We ran GAM on the (11-20) surface of Hg3ZnSe2Te2 in R3m (6.6 Å film) and found that its CBM depth below vacuum is 4.16 eV.

We ran HSE06+D3(BJ) on a sheet of ZrSeTe in #12 (layer number N = 1) and found that its CBM depth below vacuum is 4.87 eV.

When the (001) surface of HfSn2SiO8 in Immm (10.0 Å film) is calculated with HSE06, the CBM depth below vacuum is 4.72 eV.

When the (101) surface of rutile VO2 in P42/mnm (9.5 Å film) is calculated with HSE03 (remark: doubtful), the CBM depth below vacuum is 5.15 eV.

We ran HSE06+D3(BJ) on a sheet of GaAl2Te3 in #12 (2L) and found that its CBM depth below vacuum is 3.13 eV.

We ran N12 on the (11-20) surface plane of ordered Hg0.75Zn0.25Te in #160 (film thickness 4.5 Å) and found that its CBM depth below vacuum is 3.38 eV.

We ran HISS on the (001) surface of Rb2VSe5 in C2 (4.9 Å film) (remark: not the ground state; doubtful: this k-mesh is coarse for a metal) and found that its CBM depth below vacuum is 2.35 eV.

When the (100) surface plane of In2TeS4 in #87 (film thickness 14.5 Å) is calculated with HISS+SOC, the CBM depth below vacuum is 4.35 eV.